Computed values

With HSE12s, we obtain for the (010) face of LaCo2Zn5 (Immm) (7.2 Å thick layer) (remark: doubtful: it includes the strain energy of another functional's geometry) a surface formation energy of 1.15 J/m^2. Calculations on the (100) face of Pt5NiGeSi2 (I-4m2) (5.8 Å thick layer) with r2SCAN meta-GGA (remark: doubtful: the cell's symmetry or starting geometry may have kept it from a lower structure) yield a surface formation energy of 1.55 J/m^2. With HSE12s, we obtain for the (110) face of FeAs4 (C2/m) (10.5 Å thick layer) (remark: doubtful: it includes the strain energy of another functional's geometry) a surface formation energy of 1.65 J/m^2. With MACE-MPA-0 (machine-learned potential), we obtain for the (11-20) face of Cd2HgO3 (R-3m) (6.8 Å thick layer) a surface formation energy of 0.53 J/m^2. Calculations on the (110) face of Tl2Cu2GeTe4 (Fmm2) (4.1 Å thick layer) with HISS (remark: doubtful: it includes the strain energy of another functional's geometry) yield a surface formation energy of 0.23 J/m^2. Calculations on the (11-20) surface of Ca2SnTe3 (P-3m1) (11.1 Å film) with LAK (remark: doubtful: it includes the strain energy of another functional's geometry) yield a surface formation energy of 0.50 J/m^2. With r2SCAN meta-GGA, we obtain for the (100) face of KNa2CrO4 (I-42m) (5.7 Å thick layer) a surface formation energy of 0.48 J/m^2. Calculations on the (110) face of Cd2SPo (I-42d) (6.7 Å thick layer) with HSE06 hybrid DFT yield a surface formation energy of 0.27 J/m^2. With HSE06 hybrid DFT, we obtain for the (101) face of TaAu (P4/mmm) (11.8 Å thick layer) (remark: doubtful: it includes the strain energy of another functional's geometry) a surface formation energy of 1.90 J/m^2. Calculations on the (10-10) face of ScNiAl (P-62m) (5.9 Å thick layer) with DFT (PBEsol) yield a surface formation energy of 1.93 J/m^2. With HSE06 hybrid DFT, we obtain for the (11-20) surface of Sc4RhAu2Ag (R-3m) (11.8 Å film) (remark: doubtful: it includes the strain energy of another functional's geometry) a surface formation energy of 1.21 J/m^2. Calculations on the (100) face of Hf4AlP (I422) (9.8 Å thick layer) with HISS (remark: doubtful: it includes the strain energy of another functional's geometry) yield a surface formation energy of 2.64 J/m^2.